Simulation summary

DD-r2SCAN predicts that Au on Hf's site in monoclinic HfO2 [P21/c] (net spin 1 μB at charge -2 and 0 μB at charge -3) (remark: it has rearranged away from the named sites; the carrier changes its orbital on the way; one vibration describes it poorly; the host also self-traps holes; from an extrapolated curve; such barriers missed their lab check, and real ones can be far lower) has a classical thermal barrier for hole capture from the 1D configuration-coordinate model, starting charge state -3 of 0.31 eV.
HISS gives a H interstitial in β-Si₃N₄ (spin magnetic moments of 0 and 1 μB in charge states +1 and 0, respectively, metastable in charge state +1) (remark: a lower electronic state was found; one charge is never the lowest (negative U); one vibration describes it poorly; such barriers missed their lab check, and real ones can be far lower) a classical thermal barrier for hole capture from the 1D configuration-coordinate model, starting charge state 0 of 0.14 eV.
hybrid DFT (HSE06) predicts that a Cu atom occupying a Si lattice site in 4H-SiC [No. 186] (h configuration on the Si sublattice, M(q = +1) = 2 μ_B, M(q = 0) = 3 μ_B) (remark: the spin is unsure; such barriers missed their lab check, and real ones can be far lower) has a classical thermal barrier for hole capture from the 1D configuration-coordinate model, starting charge state 0 of 0.02 eV and a Marcus hole-capture barrier, q = 0 of 0.02 eV.
hybrid DFT (HSE06) gives the complex formed by C on a lattice site and Au on a lattice site in Si (spin-polarized, total moment 1 μB at charge state 0 and 2 μB at charge state -1) (remark: the spin is unsure; such barriers missed their lab check, and real ones can be far lower) an electron capture barrier E_b (classical, CCD, initial charge state q = 0) of 0.35 eV, a Marcus-theory energy barrier to electron capture, initial charge 0 of 0.38 eV and a Marcus hole-capture barrier, q = -1 of 0.54 eV.
HISS gives an O interstitial in GaN (gallium nitride) (spin magnetic moments of 1 and 0 μB in charge states -1 and -2, respectively, metastable in charge state -2) (remark: one charge is never the lowest (negative U); such barriers missed their lab check, and real ones can be far lower) an electron capture barrier E_b (classical, CCD, initial charge state q = -1) of 0.03 eV, a Marcus-theory energy barrier to electron capture, initial charge -1 of 0.02 eV, a classical thermal barrier for hole capture from the 1D configuration-coordinate model, starting charge state -2 of 1.28 eV and a Marcus hole-capture barrier, q = -2 of 0.40 eV.